r²SCAN run on IrAl (CsCl prototype), Σ3 (112)[11̄0] symmetric tilt grain boundary, Cl on Ir site, solute swapped for an Ir atom 0.7 Å from the plane of the boundary, one per 0.88 nm² of boundary area (remark: not checked against measurements) finished: ΔE_seg from a substitutional site in bulk IrAl (negative = attractive) = -1.52 eV